{"compound": "K2Ag(CN)2", "space_group": "I4/mmm", "method": "r²SCAN", "magnetization M [μB/atom]": 0.00}
{"compound": "KWF6", "space_group": "Immm", "method": "r2SCAN+U", "remark": "the magnetic order is undecided", "magnetization M [μB/atom]": 0.12}
{"compound": "Na3NiH5", "space_group": "P4/nmm", "method": "r²SCAN", "magnetization M [μB/atom]": 0.00}
{"compound": "Mn3In2O8", "space_group": "C2", "method": "GGA-PBE", "magnetization M [μB/atom]": 0.23}
{"compound": "Na2Ni5Co2O14", "space_group": "P-3", "method": "r2SCAN+rVV10", "magnetization M [μB/atom]": 0.00}
{"compound": "Mn2O3(OH)", "space_group": "Pm", "method": "r2SCAN+U", "remark": "the magnetic order is undecided", "magnetization M [μB/atom]": 0.00}
{"compound": "Ta4ReRu3", "space_group": "R-3m", "method": "GGA-PBE", "magnetization M [μB/atom]": 0.00}
{"compound": "U2Re2Os", "space_group": "Cmcm", "method": "r²SCAN", "magnetization M [μB/atom]": 0.02}
{"compound": "KLuF4", "space_group": "Cmcm", "method": "r²SCAN", "magnetization M [μB/atom]": 0.00}
{"compound": "rhombohedral BiI3", "space_group": "R-3", "method": "r2SCAN+rVV10", "magnetization M [μB/atom]": 0.00}
{"compound": "AgAlTe2", "space_group": "P4_12_12", "method": "r2SCAN+rVV10", "magnetization M [μB/atom]": 0.00}
{"compound": "calcite-type CrBO3", "method": "r2SCAN+rVV10", "magnetization M [μB/atom]": 0.00}
{"compound": "Na2Ga3", "space_group": "I4/mmm", "method": "r2SCAN+rVV10", "magnetization M [μB/atom]": 0.00}
{"compound": "TlInCl2", "space_group": "P21", "method": "r2SCAN+rVV10", "magnetization M [μB/atom]": 0.00}
{"compound": "AmAsS", "space_group": "P4/nmm", "method": "r²SCAN", "magnetization M [μB/atom]": 1.98}
{"compound": "CsAu3P6", "space_group": "P2/m", "method": "r²SCAN", "magnetization M [μB/atom]": 0.00}